DFT results

Crystal & Symmetry & Case & Functional & Remark & Result \\
\hline
ZrPt$_{4}$Sn & F$\bar{4}$3m & - & PBEsol & - & volume 17.3 Å³ per atom \\
Mg$_{2}$Hg$_{3}$SeTe$_{4}$ & R3m & - & SCAN & doubtful: it includes the strain energy of another functional's geometry & formation energy -0.48 eV per atom \\
Ba$_{2}$OsBiO$_{6}$ & R$\bar{3}$ & +0.75% uniaxial strain along [1-100] & PBEsol & not the ground state & largest spin moment on one atom 1.501 μB; energy relative to the unstrained cell -0.090 meV/atom; uniaxial stress, positive in tension 0.447 GPa \\
HfTiMoPd & F-43m & - & r2SCAN & - & electron-phonon coupling constant λ 0.124; electrons' mean free path at 300 K 16.53 nm \\
TaZrMn4 & F-43m & on the lattice of HfZrMn4 & HSE06 & doubtful; without LO-TO splitting & highest zone-center phonon 328 cm⁻¹ \\
Na2LiInBr2Cl4 & P1 & - & r2SCAN & - & mean electronic relative permittivity 2.728; long-wavelength refractive index (mean over directions) 1.652 \\
SrHfF6 & Fm-3m & - & r2SCAN & - & lowest optical phonon at the zone centre (negative if imaginary) 20.80 cm⁻¹; mean electronic relative permittivity 1.819; long-wavelength refractive index (mean over directions) 1.349; birefringence (extraordinary less ordinary index) 0.000 \\
Cu3Au-type Pt$_{3}$Sn & - & +1% biaxial strain in the (111) plane, other dimensions held & r2SCAN & - & density of states within about 0.2 eV of the Fermi level 0.297 states/eV per atom; mean Fermi velocity 3.117 10⁵ m/s; energy relative to the unstrained cell 4.868 meV/atom; mean in-plane stress, positive in tension 4.612 GPa \\
TiSnPtS$_{6}$ & R3 & - & rev-vdW-DF2 & - & volume 20.9 Å³ per atom \\
Fr$_{2}$MgH$_{4}$ & I4/mmm & - & SOGGA & without LO-TO splitting & highest zone-center phonon 1052 cm⁻¹ \\
Rb$_{2}$TlKH$_{4}$ & Cmmm & - & revPBE0 & - & elastic Debye temperature 184.9 K \\
Ga$_{2}$Al$_{3}$O$_{8}$ & C2/m & +2% biaxial strain in the (010) plane & HSE06 & - & density of states within about 0.4 eV of the Fermi level 0.308 states/eV per atom; energy relative to the unstrained cell 8.815 meV/atom; mean in-plane stress, positive in tension 7.004 GPa \\
Be2TeSe & Cmmm & - & PBEsol & - & formation energy -0.49 eV per atom \\
HfAuAl & P$\bar{6}$m2 & - & WC & - & formation energy -0.59 eV per atom \\
Li$_{2}$PdH$_{6}$ & Fm$\bar{3}$m & - & LDA & - & elastic constant C44 33.38 GPa; Poisson's ratio (Hill average) 0.194; longitudinal speed of sound in a polycrystal 4.914 km/s; transverse speed of sound in a polycrystal 3.029 km/s; elastic Debye temperature 508.0 K \\
YTaN$_{2}$ & P6$_{3}$/mmc & - & HSE06 & - & bulk modulus 268 GPa \\
YRhH$_{6}$ & R$\bar{3}$m & on the lattice of LaRhH6 & r2SCAN & - & mean distance to the nearest neighbour 1.756 Å; mean distance from the Y site to its 12 nearest neighbours 2.548 Å \\
Zn2Cu & P4/nmm & -1.2% biaxial strain in the (001) plane & r2SCAN & doubtful & energy relative to the unstrained cell 0.868 meV/atom \\
Sn2GePb5 & Cmm2 & - & PBEsol & - & density of states within about 0.2 eV of the Fermi level 0.227 states/eV per atom \\
CuInAl$_{3}$GaO$_{8}$ & R3m & -1.5% biaxial strain in the (0001) plane, other dimensions held & r2SCAN & - & lowest optical phonon at the zone centre (negative if imaginary) 96.51 cm⁻¹ \\
TiNb$_{2}$Co & Imm2 & - & optB88-vdW & - & magnetic moment 0.19 μB per atom \\
Ag2CdGeCl6 & R3 & on the lattice of Ag2PbGeCl6 & r2SCAN & without LO-TO splitting & highest zone-center phonon 245 cm⁻¹ \\
MgZnAl & P$\bar{6}$2m & - & revTPSS & - & formation energy -0.03 eV per atom \\
Nb$_{3}$CoAl$_{3}$Si$_{2}$ & P$\bar{6}$2m & - & r2SCAN & - & computed band gap 0.00 eV \\